Within HSE06, the point defect Al_Ga in La-Ga-Sn compound La2Ga2Sn (P4/mbm) (sublattice concentration 1/12) is found to have a density of states within about 0.4 eV of the Fermi level of 0.419 states/eV per atom.